Computed values

compound & space group & case & theory & remark & result \\
\hline
zinc-blende aluminum arsenide & F-43m & Cl_{As} center, net charge +2 per defect, number density 1 x 10^20/cm^3, scattering by free charge carriers excluded & r²SCAN + T-matrix and Boltzmann transport & this method missed its lab check on dopants that give free carriers; rough, as an atom is too loosely held to be harmonic & lattice thermal conductivity κL at 300 K in the mass-only approximation for defect scattering 68.5 W/mK \\
substitutional Zn at a top-layer Al site of the Al-terminated γ-TiAl(110) surface & - & indexed on the four-atom unit cell & BEEF-vdW on rescaled rev-vdW-DF2 geometries & the same calculation in rev-vdW-DF2 missed its lab check on pure metals & energy to replace one aluminum atom with zinc using the elemental solids as reservoirs 0.15 eV; ΔE_seg (this site minus the equivalent site at 5.5 Å depth) -0.32 eV \\
fluorite-type AuGa2 & - & cell and coordinates from the r²SCAN meta-GGA & LAK + Boltzmann transport with a constant mean free path & not checked against measurements & orbital MR (B ⊥ I, Bλ = 100 T nm, three-axis average) 0.95 %; orbital MR (B ⊥ I, Bλ = 1000 T nm, three-axis average) 24 %; longitudinal orbital MR ratio [ρ(B) − ρ(0)]/ρ(0) at Bℓ = 100 T nm, three-axis mean 0.84 %; longitudinal orbital MR ratio [ρ(B) − ρ(0)]/ρ(0) at Bℓ = 1000 T nm, three-axis mean 20 % \\
bixbyite scandium oxide & - & diffusion of interstitial C, path: the lowest for long-range travel, charge +4 & HSE06 & not checked against measurements & Em 1.94 eV \\
amorphous Si3N4 with 4.3 NH2 and 4.3 NH per nm² & - & reaction N-H* + butanal → N-(butanal·H)*, 1.16 nm² cell, gas at 10 Pa & transition-state theory on ωB97M-V//r²SCAN+rVV10 & r2SCAN+rVV10 missed its lab check on sticking probabilities; includes a surface proton's move; its edge-sharing tetrahedra may be unusually reactive; one patch of a glass that a learned potential made; the product can fall back, so it assumes a further step that takes 1 s; the slab has a lower form; with estimated vibrations & log10 of the net turnover frequency in s⁻¹ at 150 °C, neglecting competing reactions -14.9; log10 of the net turnover frequency in s⁻¹ at 250 °C, neglecting competing reactions -14.9; log10 of the net turnover frequency in s⁻¹ at 350 °C, neglecting competing reactions -14.8; log10 of the net turnover frequency in s⁻¹ at 450 °C, neglecting competing reactions -14.8 \\
polar o-phase (Pca21) Hf0.5Zr0.5O2 (011) film with 8 layers of metal ions and vacuum on both sides & - & adsorbed OH⁻/H⁺ pairs at 2 per 37 Å² (anion on the positive face, cation on the negative), alternately stacked Hf and Zr planes, polar direction parallel to c & r²SCAN+rVV10 & not checked against measurements & layer-averaged cation Bader charge (cation layer 7, numbered from the positive face of the polarisation) 2.66 e; layer-averaged cation Bader charge (cation layer 8, numbered from the positive face of the polarisation) 2.60 e \\
dissociation of adsorbed CH2CC into adsorbed CHCC and an adsorbed H atom on Si-terminated IrSi(011) (axes b < a < c) & - & - & harmonic transition-state theory on optB88-vdW//rev-vdW-DF2 & the same calculation in rev-vdW-DF2 missed its lab check on barriers & base-10 logarithm of the forward reaction rate constant in s⁻¹ at 200 °C 1.7; base-10 logarithm of the forward reaction rate constant in s⁻¹ at 300 °C 3.7; base-10 logarithm of the forward reaction rate constant in s⁻¹ at 400 °C 5.1; log10 of the backward rate constant in site⁻¹ s⁻¹ at 300 °C and unit coverages 7.6 \\
gas-phase reaction Bi(NCO)3 → Bi(NCO)2 + NCO & - & - & r²SCAN-D4//PBE0-D3(BJ) & not checked against measurements & bond strength as the dissociation enthalpy at T = 298 K 287.4 kJ/mol \\
BHCl adsorbed on the Ru (0001) facet & - & - & rev-vdW-DF2 & - & smallest bond length between B of the adsorbate and Ru of the surface 2.09 Å; smallest bond length between H of the adsorbate and Ru of the surface 1.76 Å; smallest bond length between Cl of the adsorbate and Ru of the surface 2.60 Å; adsorbate B–H bond length 1.37 Å; adsorbate B–Cl bond length 1.83 Å \\
H_O in the TiN(001)/a-Al2O3/TiN(001) stack with 5.2 excess O per nm² & - & 1.8 Å from the outermost atomic plane of the electrode at interface 1, coordinated by 2 Al and 1 Ti, 8.6×10¹³ cm⁻² & LAK & one site in one model & Bader charge transfer from defect to electrode, in electrons gained by the electrode 0.42; Q_Bader(H) -0.76 e \\
the reaction O2* → 2 O* on Si-terminated tetragonal MoSi2(112) precovered with 12.1 O per nm² & - & 1.24 nm² cell & optB88-vdW//rev-vdW-DF2 & the same calculation in rev-vdW-DF2 missed its lab check on clean surfaces' barriers; the layer has a lower arrangement that the search missed; the surface itself rearranges; the layer rearranges into a higher form than its reference, and a lower one may exist; may include a further rebuilding of the surface; the path may rise further; any barrier to entering the layer is left out; only an estimate, as no saddle converged & transition-state energy relative to the gas-phase reactant -2.26 eV \\
B-La co-doped wurtzite AlN with 4.17% B and 4.17% La on the cation sites & - & no applied stress, one SQS realization with cell contents Al44B2La2N48 & r²SCAN+rVV10 & - & average Born effective charge of N perpendicular to the c axis -2.60 e; average cc component of the Born effective charge tensor of N -2.75 e \\
silanol-terminated α-quartz SiO2(0001) slab (geminal SiOH: 9.7 nm⁻²) & - & intact adsorbed BF3, surface coverage 0.70 nm⁻² & r²SCAN on r²SCAN+rVV10 geometries & - & adsorbate-induced VL shift vs. the surface before adsorption 0.54 eV \\
adlayer of atomic Ni on Ni-terminated δ-Ni2Si(100) (axes b < a < c) & - & surface cell area 1.05 nm² & r²SCAN+rVV10//rev-vdW-DF2 & not checked against measurements; lies above a mixture of thinner and denser layers in rev-vdW-DF2; may include the slab's own magnetism; the program warned about an electronic state & E_form per adsorbate (mean, 15.3 nm⁻², μ_Ni = bulk Ni) 0.33 eV \\
interfacial Pd at coincident Cu(111)/Ru(0001) & - & one solute atom per 0.72 nm², with Ru strained -2.7% and -2.7% to fit a 13:12 surface-cell match at 16.1° rotation & r2SCAN & not checked against measurements; an idealized interface, with no sites tried inside the Ru; the conductor would break within itself first & E_seg^FS (solute on the Ru fracture surface vs. substitutional in bulk Cu, negative if bound) 0.68 eV \\
electron-impact ion-pair formation from gas-phase Ti(GeH3)Cl3 giving rearranged Ti(GeH3)Cl2⁺ and Cl⁻ & - & - & B2GP-PLYP-D3(BJ)//ωB97X-D3(BJ) & not checked against measurements; a ground state's spin is unsure & thermochemical threshold at 0 K 8.52 eV \\